Computed values

Formula, System, Functional, Remark, Result
Ga_Si near the Si3N4/GaN polar-face interfaces, "interface 1 between GaN (Ga face, (0001)) and amorphous Si3N4, 4.0 Å into the Si3N4, 4 N nearest neighbours", TASK, one site in one model; one charge is only metastable; the glass itself may hold the carrier; its rebonding leaves an atom further out short of a bond; involves a charge at which the stack's own anions bond to each other; the same calculation in HSE06 missed its lab check, Fermi level position above the GaN VBM where the stable charge state changes between +1 and 0 0.18 eV; Fermi level position above the GaN VBM where the stable charge state changes between +1 and -1 0.28 eV
Ga vacancy near the interface of SiO2 on the polar faces of GaN, "depth 0.6 Å in GaN, interface 1 = Ga-polar (0001) GaN meeting SiO2, 3 N + 1 O nearest neighbours", r²SCAN, one site in one model; includes a wider rearrangement of the stack; the same calculation in HSE06 missed its lab check, Fermi level position above the GaN VBM where the stable charge state changes between +1 and -2 1.98 eV
F on N's site with added H near the interface of Al2O3 on GaN(0001), "0.4 Å inside GaN from interface 1, Al2O3/GaN on the (0001) Ga face", HSE, one site in one model; one charge is only metastable; includes a wider rearrangement of the stack; this method missed its lab check, Fermi level position above the GaN VBM where the stable charge state changes between +1 and 0 3.53 eV
oxygen vacancy near the interface of (0001)-oriented GaN with HfO2, "interface 2 between GaN (N face, (000-1)) and amorphous HfO2, 3.5 Å into the HfO2, 4 Hf nearest neighbours", HSE, one site in one model; one charge is only metastable; the glass itself may hold the carrier; includes a wider rearrangement of the stack; a nearby site is lower; a lower state of another sort isn't counted; not converged with the cell's size; a lower structure may be missing; this method missed its lab check, Fermi level position above the GaN VBM where the stable charge state changes between +2 and 0 4.05 eV; distance below the GaN CBM of the Fermi level at which charge states +2 and 0 have equal formation energy -0.84 eV; +2/0 CTL referenced to the VBM of amorphous HfO2 4.91 eV; conduction band minimum of amorphous HfO2 minus the (+2/0) charge transition level 0.65 eV